DFT results

a calculation of effective masses (r2SCAN on HSE06+D3's structure, without spin-orbit coupling) predicts that SbSBr (antimony sulfobromide) (C2/m) has an average hole effective mass of 1.19 m₀, an electron density-of-states effective mass of 0.47 m₀, a lowest eigenvalue of the electron effective-mass tensor at the r2SCAN level of 0.23 m₀, a heaviest principal electron mass of 0.60 m₀, an energy separation to the next conduction band at the CBM of 1.17 eV and a DOS effective mass m_d* for holes of 3.17 m₀.
PBE, averaged at 300 K predicts that InS (indium monosulfide) (Pnnm) has an average hole effective mass of 0.75 m₀.
r2SCAN, averaged at 300 K gives Na2ZnGeO4 (Pc) an average hole effective mass of 7.83 m₀.
PBEsol, averaged at 300 K gives Zn2Mg2KP3 (R-3m) an average hole effective mass of 0.47 m₀.
r2SCAN, averaged at 300 K gives anatase titanium dioxide an average hole effective mass of 1.74 m₀. Measurements on TiO2 (I41/amd) find a hole mass of 0.8 m_e (anatase).
r2SCAN, averaged at 300 K gives molybdomenite (lead selenite) an average hole effective mass of 1.791 m₀.
r2SCAN+rVV10, averaged at 300 K predicts that GaHgAgSe3 (Cc) has an average hole effective mass of 0.99 m₀.
r2SCAN, averaged at 300 K gives HgCs2O2 (I4/mmm) an average hole effective mass of 2.06 m₀.
r2SCAN, averaged at 300 K predicts that Y2In4O9 (P-3c1) has an average hole effective mass of 10.19 m₀.
r2SCAN+rVV10, averaged at 300 K predicts that Nb2O3Br3 (C2) has an average hole effective mass of 9.07 m₀.
a calculation of effective masses (r2SCAN on HSE06's structure, without spin-orbit coupling) predicts that PbSb2O6-type strontium metaantimonate (P-31m) has an average hole effective mass of 5.31 m₀, an electron density-of-states effective mass of 0.43 m₀, a lightest principal electron mass of 0.38 m₀, a heaviest principal electron mass of 0.57 m₀, an energy separation to the next conduction band at the CBM of 3.08 eV and a DOS effective mass m_d* for holes of 8.36 m₀.
a calculation of effective masses (r2SCAN on HSE06's structure, without spin-orbit coupling) predicts that AcNaS2 (R-3m) has an average hole effective mass of 1.77 m₀, an electron density-of-states effective mass of 1.44 m₀, a lightest principal electron mass of 0.60 m₀, a heaviest principal electron mass of 0.63 m₀, an energy separation to the next conduction band at the CBM of 2.42 eV and a DOS effective mass m_d* for holes of 7.80 m₀.
a calculation of effective masses (r2SCAN on HSE06+D3's structure, without spin-orbit coupling) predicts that InSeI (indium selenoiodide) (Pnnm) has an average hole effective mass of 0.84 m₀, an electron density-of-states effective mass of 0.22 m₀, a lightest principal electron mass of 0.19 m₀, a heaviest principal electron mass of 0.29 m₀, an energy separation to the next conduction band at the CBM of 0.84 eV and a DOS effective mass m_d* for holes of 1.61 m₀.
r2SCAN+rVV10, averaged at 300 K gives HfRb2I6 (P4/mnc) an average hole effective mass of 1.33 m₀.
r2SCAN, averaged at 300 K predicts that NbNaO2 (P-6m2) has an average hole effective mass of 0.75 m₀.
a calculation of effective masses (r2SCAN on HSE06's structure, without spin-orbit coupling) predicts that CuI (P-3m1) has an average hole effective mass of 2.33 m₀, an electron density-of-states effective mass of 0.28 m₀, a lightest principal electron mass of 0.27 m₀, a heaviest principal electron mass of 0.30 m₀, an energy separation to the next conduction band at the CBM of 0.87 eV and a DOS effective mass m_d* for holes of 4.67 m₀. In the lab, CuI (F-43m) shows an electron mass of 0.3 m_e (from emission band temperature shift, exciton-electron collision emission). In the lab, CuI (γ, F-43m) shows a hole mass of 1.4 m_e.